DFT results

## N3Nb2Ta (space group P-6m2)
revTPSS results
computed energy gap: 0.00 eV

## Si6TaTiV (space group P2), -2% biaxial strain in the (001) plane
MACE-MPA-0 (machine-learned potential) results
total energy per atom referenced to zero strain: 17.72 meV/atom
mean in-plane normal stress in the tension-positive convention: -10.64 GPa

## AlBCSe (space group P3m1)
rVV10 results
frequency of the lowest Γ-point optical mode (negative values denote imaginary frequencies): 81.40 cm^-1

## MoNbW2 (space group P4mm)
PET-OMat-S (machine-learned potential) results
mean atomic volume: 16.5 Å³ per atom

## Co3Ni3Pt2 (space group P-4m2), +1.6% biaxial strain in the (001) plane, other dimensions held
rSCAN results
computed energy gap: 0.00 eV

## Nb2Ti7 (space group P-6m2), -0.8% uniaxial strain along [0001]
PET-OMat-S (machine-learned potential) results
mean atomic volume: 17.4 Å³ per atom

## L12 Ga3Sc
PET-OMat-S (machine-learned potential) results
VRH shear modulus G: 34.97 GPa
VRH Young's modulus: 90.35 GPa
elastic stiffness coefficient c11: 126.0 GPa
elastic stiffness coefficient c12: 45.50 GPa
elastic stiffness coefficient c44: 31.83 GPa
Voigt-Reuss-Hill Poisson ratio ν_VRH: 0.292

## CoFe3Ni8 (space group P2/m)
DFT (PBE) results
remark: without LO-TO splitting
highest phonon wavenumber at q = 0 (without LO–TO splitting): 275 cm^-1